{"compound": "InB₂N₂Sb", "space_group": "P3m1, trigonal", "system": "pressure: 1.5 GPa", "method": "PBEsol+D3(BJ)", "density of states within about 0.2 eV of the Fermi level [states/eV per atom]": 0.128}
{"compound": "Ge2SSe", "space_group": "P21/m", "method": "rev-vdW-DF2", "volume [Å³/atom]": 22.3}
{"compound": "B2 ScAl", "space_group": "Pm3̄m, cubic", "system": "under biaxial strain of +3% in the (111) plane", "method": "PET-OMAD-S (machine-learned potential)", "lowest optical phonon at the zone centre (negative if imaginary) [cm⁻¹]": 255.6}
{"compound": "elemental ruthenium", "space_group": "P6₃/mmc, hexagonal", "method": "r²SCAN", "volume [Å³/atom]": 13.6}
{"compound": "CoC₂N₂S₂", "system": "sheet, biaxial strain ε∥ = +2%", "method": "GGA-PBE", "largest spin moment on one atom [μB]": 0.765}
{"compound": "NiCl2", "space_group": "R-3m", "system": "on the lattice of NiBr2", "method": "DFT-LDA", "remark": "without LO-TO splitting", "highest zone-center phonon [cm-1]": 255}
{"compound": "In₄Al₂P₃As₃", "space_group": "Pmm2, orthorhombic", "system": "under biaxial strain of -1% in the (001) plane", "method": "PET-OMat-S (machine-learned potential)", "energy relative to the unstrained cell [meV/atom]": 1.440, "mean in-plane stress, positive in tension [GPa]": -0.901}
{"compound": "ZnIn2Se4", "space_group": "Aem2", "system": "-2.4% biaxial strain in the (001) plane", "method": "GGA-PBEsol", "lattice constant a [Å]": 7.842, "lattice constant b [Å]": 7.849, "lattice constant c [Å]": 11.76, "density [g/cm³]": 5.606, "mean distance to the nearest neighbour [Å]": 2.507, "shortest distance from Se to its first shell of neighbours [Å]": 2.431, "experimental value": "unstrained ZnIn2Se4 (defect chalcopyrite, I-4): density 5.44 g/cm³"}
{"compound": "W₃ReS₈", "space_group": "P6̄m2, hexagonal", "system": "pressure: 4.5 GPa", "method": "GFN1-xTB (tight binding)", "remark": "doubtful: it relaxed to a cell whose proportions differ from the given one's by over 8%", "volume [Å³/atom]": 16.1}
{"compound": "GeBiSb3Se7", "space_group": "P3m1", "method": "DFT-LDA", "formation energy [eV/atom]": -0.25}
{"compound": "beta-trimagnesium diarsenide", "method": "SevenNet-0 (machine-learned potential)", "bulk modulus [GPa]": 52}
{"compound": "lithium nickel dioxide", "space_group": "P4/mmm, tetragonal", "method": "GGA-PBEsol", "density of states within about 0.4 eV of the Fermi level [states/eV per atom]": 0.713, "spin polarisation near the Fermi level [%]": -7.86, "largest spin moment on one atom [μB]": 0.117}